DFT results

chalcopyrite CdGeAs2, at 0.5 GPa by HSE -> calculated direct band gap 0.525 eV; vs experiment: CdGeAs2 (I-42d) at ambient pressure: band gap = 0.53 eV (0 K)